Formula	Space group	Case	Functional	Result
Li3Fe3NbO8	R-3m	-0.75% uniaxial strain along [0001]	PET-OMat-S (machine-learned potential)	energy relative to the unstrained structure 0.215 meV/atom; σ (uniaxial, tension positive) -0.887 GPa
Ba2CaMoO6	Fm-3m	+1.5% biaxial strain in the (001) plane	SCAN	energy relative to the unstrained structure 4.845 meV/atom; average in-plane normal stress (+ tensile, − compressive) 3.851 GPa
Mg5Hg3S4Se4	No. 160	-3% equibiaxial strain in (0001)	PET-OMAD-S (machine-learned potential)	energy relative to the unstrained structure 11.95 meV/atom; average in-plane normal stress (+ tensile, − compressive) -2.566 GPa
RuCoNi2Ge4	No. 6	-1.5% equibiaxial strain in (001)	MACE-MPA-0 (machine-learned potential)	energy relative to the unstrained structure 5.065 meV/atom; average in-plane normal stress (+ tensile, − compressive) -3.961 GPa
Sc2InN3	P4/mmm	+4.5% uniaxial strain along [001], other dimensions held	PBEsol	energy relative to the unstrained structure 20.60 meV/atom; σ (uniaxial, tension positive) 11.44 GPa
SiGe	No. 186	+4.5% shear, axes [11-20] and [1-100]	PET-OMat-S (machine-learned potential)	energy relative to the unstrained structure 7.001 meV/atom; shearing stress (τ) 2.282 GPa
YSc2InN4	I-4m2	+1.6% uniaxial strain along [110]	PET-OMat-S (machine-learned potential)	energy relative to the unstrained structure 2.760 meV/atom; σ (uniaxial, tension positive) 4.302 GPa
TiV3O8	No. 10	-1.5% equibiaxial strain in (001)	CHGNet 0.3.0 (machine-learned potential)	energy relative to the unstrained structure 2.552 meV/atom; average in-plane normal stress (+ tensile, − compressive) -2.679 GPa
Si2SnGe	P31m	-2% biaxial strain in the (0001) plane	SevenNet-0 (machine-learned potential)	energy relative to the unstrained structure 6.583 meV/atom; average in-plane normal stress (+ tensile, − compressive) -2.202 GPa
stannite CuZn2GaS4	-	+0.75% [001] uniaxial strain	PBEsol	energy relative to the unstrained structure 0.193 meV/atom; σ (uniaxial, tension positive) 0.464 GPa
wolframite-type magnesium tungsten oxide	No. 13	-0.8% equibiaxial strain in (100)	r2SCAN	energy relative to the unstrained structure 1.349 meV/atom; average in-plane normal stress (+ tensile, − compressive) -2.206 GPa
Mg2CdZnO4	No. 12	-2% equibiaxial strain in (100)	r2SCAN	energy relative to the unstrained structure 8.611 meV/atom; average in-plane normal stress (+ tensile, − compressive) -6.756 GPa
InGaAl3N5	R3m	-2% biaxial strain in the (0001) plane	MACE-MPA-0 (machine-learned potential)	energy relative to the unstrained structure 11.77 meV/atom; average in-plane normal stress (+ tensile, − compressive) -8.208 GPa
wurtzite mercuric telluride	-	+2.4% equibiaxial strain in (11-20)	SevenNet-l3i5 (machine-learned potential)	energy relative to the unstrained structure 6.949 meV/atom; average in-plane normal stress (+ tensile, − compressive) 1.264 GPa
Sn2S3Se	No. 156	-0.75% equibiaxial strain in (0001)	PET-OMAD-S+D3(BJ) (machine-learned potential)	energy relative to the unstrained structure 1.190 meV/atom; average in-plane normal stress (+ tensile, − compressive) -1.167 GPa
Re2FeCu	No. 25	-1.2% [001] uniaxial strain	MACE-MPA-0 (machine-learned potential)	energy relative to the unstrained structure 1.396 meV/atom; σ (uniaxial, tension positive) -2.735 GPa
Co4Ni3Cu	Pmmm	-3% uniaxial strain along [010]	PET-OMat-S (machine-learned potential)	energy relative to the unstrained structure 4.808 meV/atom; σ (uniaxial, tension positive) -4.461 GPa
2H-silicon carbide	No. 186	+1.5% equibiaxial strain in (0001)	rSCAN	energy relative to the unstrained structure 8.839 meV/atom; average in-plane normal stress (+ tensile, − compressive) 8.924 GPa
W5Mo2	Fmmm	+2.25% biaxial strain in the (100) plane, other dimensions held	EAM (force field)	energy relative to the unstrained structure 32.87 meV/atom; average in-plane normal stress (+ tensile, − compressive) 13.96 GPa
AuO2F6	P-1	-3% uniaxial strain along [100]	r²SCAN+D3(BJ)	energy relative to the unstrained structure 1.728 meV/atom; σ (uniaxial, tension positive) -1.003 GPa
tungsten diselenide (WSe2)	-	two-dimensional (2D) nanosheet, +2% equibiaxial in-plane strain	Stillinger-Weber (force field)	energy relative to the unstrained structure 11.64 meV/atom; mean in-plane 2D stress (positive = tensile) 2.872 N/m
NbSeTe	-	two-dimensional (2D) nanosheet, +1% equibiaxial in-plane strain	MACE-MPA-0 (machine-learned potential)	energy relative to the unstrained structure 2.168 meV/atom; mean in-plane 2D stress (positive = tensile) 0.935 N/m
silicon dioxide (SiO2)	No. 15	+3% [001] uniaxial strain	non-SCC DFTB (tight binding)	energy relative to the unstrained structure 1.502 meV/atom; σ (uniaxial, tension positive) 1.178 GPa
Mg6ZnO7	R-3m	-1% uniaxial strain along [11-20]	MACE-MPA-0 (machine-learned potential)	energy relative to the unstrained structure 0.824 meV/atom; σ (uniaxial, tension positive) -2.731 GPa